Simulation summary

* H interstitial in an amorphous Sn-Zn mixed oxide (Sn:Zn = 1:2 by moles of metal), charge -1, with H bonded to Zn at 1.66 Å, Zn at 1.87 Å, and 2.55 Å from the nearest O: DFT (r2SCAN) (remark: a learned potential made the glass; this method's wavenumbers just missed their lab check) highest harmonic wavenumber of H 1534 cm^-1, QTAIM charge of H -0.47 e
* an O vacancy holding one H in amorphous Ga-Sn oxide (Ga:Sn = 1:1), charge -1, with H bonded to Sn at 1.70 Å, Ga at 2.13 Å, and 2.71 Å from the nearest O: DFT (r2SCAN) (remark: a learned potential made the glass; this method's wavenumbers just missed their lab check) highest harmonic wavenumber of H 1916 cm^-1, QTAIM charge of H -0.35 e
* H_O (one H in an O vacancy) in amorphous In2O3, modelled in 150-atom cells, charge -1, with H bonded to In at 1.95 Å, In at 2.06 Å, and 2.64 Å from the nearest O: DFT (r2SCAN) (remark: a learned potential made the glass; this method's wavenumbers just missed their lab check) highest harmonic wavenumber of H 1098 cm^-1, QTAIM charge of H -0.50 e
* amorphous SnO2 containing an H_i defect, charge -1, with H bonded to Sn at 1.69 Å, and 2.20 Å from the nearest O: DFT (r2SCAN) (remark: a learned potential made the glass; this method's wavenumbers just missed their lab check) highest harmonic wavenumber of H 1968 cm^-1, QTAIM charge of H -0.25 e
* H interstitial in an amorphous In-W mixed oxide (In:W = 14:1 by moles of metal), charge -1, with H bonded to In at 1.89 Å, In at 2.18 Å, and 2.61 Å from the nearest O: DFT (r2SCAN) (remark: a learned potential made the glass; this method's wavenumbers just missed their lab check) highest harmonic wavenumber of H 1266 cm^-1, QTAIM charge of H -0.45 e
* an O vacancy holding one H in amorphous In-Ti oxide (In:Ti = 5:1), charge -1, with H bonded to In at 1.95 Å, In at 2.39 Å, and 2.69 Å from the nearest O: DFT (r2SCAN) (remark: a learned potential made the glass; this method's wavenumbers just missed their lab check) highest harmonic wavenumber of H 1114 cm^-1, QTAIM charge of H -0.51 e
* H-occupied O vacancy in amorphous In-Y oxide with In:Y = 5:1, charge +1, with H bonded to In at 1.83 Å, In at 1.88 Å, and 2.46 Å from the nearest O: DFT (r2SCAN) (remark: a learned potential made the glass; this method's wavenumbers just missed their lab check) highest harmonic wavenumber of H 1560 cm^-1, QTAIM charge of H -0.42 e